DFT results

| formula | space group | system | functional | remark | E_surf [J m⁻²] |
|---|---|---|---|---|---|
| CoCu5Sn6 | R-3 | (11-20) surface, 3.5 Å film | BEEF-vdW | doubtful: it includes the strain energy of another functional's geometry | 0.7 |
| LiCs2Sb | Cmcm, orthorhombic | (010)-oriented surface, t_film = 17.5 Å | r²SCAN | - | 0.4 |
| Al3Co2Rh | P4/mmm, tetragonal | (110)-oriented surface, t_film = 6.1 Å | HSE06 | doubtful: it includes the strain energy of another functional's geometry | 2.1 |
| Al2WTi3C2 | P3m1, trigonal | (11-20)-oriented surface, t_film = 4.5 Å | r²SCAN | - | 2.7 |